| Formula | Symmetry | Case | Method | Remark | Result |
|---|---|---|---|---|---|
| SSeTi | P-6m2 | - | LDA | - | mean density of states in a window of roughly ±0.4 eV centred on EF 0.485 states/eV per atom |
| CHf2N | P4/mmm | - | PBEsol | - | mean density of states in a window of roughly ±0.4 eV centred on EF 0.220 states/eV per atom; highest zone-center phonon frequency of the computed cell 581.9 1/cm; alloy formation enthalpy from the Fm-3m parent compounds HfC and HfN -62.52 meV atom⁻¹ |
| Co3Rh | P-6m2 | - | LAK | - | mean density of states in a window of roughly ±0.4 eV centred on EF 0.736 states/eV per atom; near-EF spin polarization -58.15 %; maximum spin magnetic moment on a single atom 1.983 Bohr magnetons |
| Be9Ga2Mg | P-62m | - | PBEsol | - | mean density of states in a window of roughly ±0.4 eV centred on EF 0.176 states/eV per atom; highest zone-center phonon frequency of the computed cell 561.6 1/cm |
| Hf2ZrTiN4 | I4/mmm | O substituting for N (next to 2 Hf, 2 Ti and 2 Zr), 1 in 16 | PBEsol | - | mean density of states in a window of roughly ±0.4 eV centred on EF 0.370 states/eV per atom |
| WSiC2 | P3m1 | P substituting for C (next to 4 Si), 1 in 16 | LAK | - | mean density of states in a window of roughly ±0.4 eV centred on EF 0.278 states/eV per atom |
| ZnSiP2 | R3m | O substituting for P (next to 1 Si and 3 Zn), 1 in 14 | PBEsol | - | mean density of states in a window of roughly ±0.4 eV centred on EF 0.141 states/eV per atom |
| rutile-type IrO2 | - | Rh-for-Ir substitution (RhIr), 1 in 8 | PBEsol | - | mean density of states in a window of roughly ±0.4 eV centred on EF 0.475 states/eV per atom |
| Nb2W2S7Se | P3m1 | - | GFN1-xTB (tight binding) | doubtful: the average over energy may be far from the value at the Fermi level itself, and can even change the other way | mean density of states in a window of roughly ±0.4 eV centred on EF 0.533 states/eV per atom |
| PbSnSe2Te | R3m | Sb substituting for Te, 1 in 7 | r2SCAN+rVV10 | - | mean density of states in a window of roughly ±0.4 eV centred on EF 0.381 states/eV per atom |
| alpha-ThSi2-type LaSi2 | I41/amd | - | PBE+D3(BJ) | - | mean density of states in a window of roughly ±0.4 eV centred on EF 0.431 states/eV per atom |
| C2NNb2Ta4 | P1 | - | PBE | - | mean density of states in a window of roughly ±0.4 eV centred on EF 0.349 states/eV per atom |
| ordered Hf0.5Zr0.5TaSi2 | Pmm2 | under +2% of biaxial strain in the (001) plane ({10-10} on the underlying hexagonal axes) | PBEsol | - | mean density of states in a window of roughly ±0.4 eV centred on EF 0.464 states/eV per atom |
| NbO4V | P-421m | neutral vanadium vacancy (Vac_V), 24-atom cell | PBEsol | - | mean density of states in a window of roughly ±0.4 eV centred on EF 0.273 states/eV per atom; near-EF spin polarization 78.28 %; total spin magnetic moment of the cell 2.999 Bohr magnetons; maximum spin magnetic moment on a single atom 1.215 Bohr magnetons |
| AlLi | R-3m | Mg-for-Li substitution (MgLi), under +2% of biaxial strain in the (111) plane, 25% Mg | PBEsol | - | mean density of states in a window of roughly ±0.4 eV centred on EF 0.323 states/eV per atom |
| CoAuCuIn | F-43m | Al substituting for Au, 25% Al | r2SCAN | - | mean density of states in a window of roughly ±0.4 eV centred on EF 0.458 states/eV per atom; total spin magnetic moment of the cell 5.653 Bohr magnetons |
| TiTaAl6 | Cmmm | - | LDA | - | mean density of states in a window of roughly ±0.4 eV centred on EF 0.311 states/eV per atom |
| MoAl12 | Im-3 | neutral Al vacancy, 26-atom cell | PBEsol | - | mean density of states in a window of roughly ±0.4 eV centred on EF 0.421 states/eV per atom |
| ordered RuCl1.5Br1.5 | Amm2 | neutral Br vacancy (VBr) (site 2 of 2), 32-atom cell | LDA | doubtful: the average over energy may be far from the value at the Fermi level itself, and can even change the other way | mean density of states in a window of roughly ±0.4 eV centred on EF 0.704 states/eV per atom |
| Se2Te4Ti3 | P3m1 | S-for-Se substitution (SSe) (site 1 of 2), 1 in 8 | PBE+D3(BJ) | - | mean density of states in a window of roughly ±0.4 eV centred on EF 0.465 states/eV per atom |
| body-centered cubic K | - | substitutional Ba dopant (BaK), 1 in 32 | PBE | - | mean density of states in a window of roughly ±0.4 eV centred on EF 0.858 states/eV per atom |
| C2NbZr | R-3m | - | r2SCAN | - | mean density of states in a window of roughly ±0.4 eV centred on EF 0.290 states/eV per atom |
| Ni3S4 | I41/amd | Mg-for-Ni substitution (MgNi) (4-fold site), 1 in 12 | r2SCAN | - | mean density of states in a window of roughly ±0.4 eV centred on EF 0.594 states/eV per atom |
| Pt | Fm-3m | - | LDA | doubtful | mean density of states in a window of roughly ±0.4 eV centred on EF 1.463 states/eV per atom |